DFT results

MnTaGe₄ in C2/m, monoclinic by PBE (remark: doubtful: it includes the strain energy of another functional's geometry) -> E_f 0.01 eV/atom
Ni₂SiGe in Pmc2₁, orthorhombic by PBE -> E_f -0.38 eV/atom
Zn₂NCl in P3m1, trigonal by PBE+D3(BJ) -> E_f -0.30 eV/atom
SnSiO4 in P21 by rSCAN (remark: doubtful: it includes the strain energy of another functional's geometry) -> E_f -2.25 eV/atom
MoVGe₄ in P2₁/m, monoclinic by PBE (remark: doubtful: it includes the strain energy of another functional's geometry) -> E_f -0.08 eV/atom
RuNiGe4 in R-3m by PBE (remark: doubtful: it includes the strain energy of another functional's geometry) -> E_f -0.10 eV/atom
titanium monosulphide in P-6m2, hexagonal by r²SCAN (remark: doubtful: it includes the strain energy of another functional's geometry) -> E_f -1.64 eV/atom; vs expt.: TiS (P63/mmc): formation enthalpy -65 kcal/mol (298 K)
ZnMg₃S₄ in P-43m, cubic by r²SCAN -> E_f -1.48 eV/atom
CdCl2-type cadmium dibromide, 2D form, 1 layer thick by r²SCAN+D3(BJ) -> E_f -1.18 eV/atom
YScAl2N4 in I-4m2 by MACE-MPA-0+D3(BJ) (machine-learned potential) -> E_f -1.46 eV/atom
TiAsI in P3m1, sheet, 1 layer by LDA -> E_f -0.70 eV/atom
MoWSe₃Te in C2/m, monoclinic by r²SCAN (remark: doubtful: it includes the strain energy of another functional's geometry) -> E_f -0.54 eV/atom